Computed values

Compound & Space group & Method & Remark & ΔH_mix relative to AgSnSiSe4 (I-4) and AgSnGeSe4 (I-4) [meV per atom] \\
\hline
ordered AgSnSi0.5Ge0.5Se4 & C2, no. 5 & HSE12 & doubtful: the cell and its end members may not have kept one structure & 0.220 \\